compound, symmetry, system, functional, theoretical gap between the highest occupied and lowest unoccupied levels [eV]
AgCuCdSiTe4, I-4, "lead on the copper site (Pb(Cu)), Pb doping level: 20%", HSE06, 0.000